First-principles data

formula, system, theory, remark, onset of the O K-edge absorption (where the cross-section reaches 0.25 Mb) [eV], centroid of the O K-edge absorption (over 528 to 548 eV) [eV], peak energy of the O K-edge absorption (1st of 2 peaks) [eV], peak energy of the O K-edge absorption (2nd of 2 peaks) [eV]
InGaZnO4 in the amorphous phase, "O atom (neighbours Zn at 1.89 Å (which has 4 O), Zn at 2.03 Å (4 O), Zn at 2.04 Å (3 O), In at 2.45 Å (6 O); 2.59 Å from the defect) at an O vacancy (charge 0; the missing O was bonded to 1 In and 3 Zn; nearest metals Zn at 1.6 Å, Zn at 1.8 Å, In at 1.9 Å, Zn at 2.5 Å and Ga at 3.3 Å), smeared by 1 eV, energy axis anchored to the peak position measured for ZnO", LAK with a full core hole on r2SCAN geometries, such values missed their lab check; a learned potential made the glass, 531.29, 538.32, 533.0, 537.1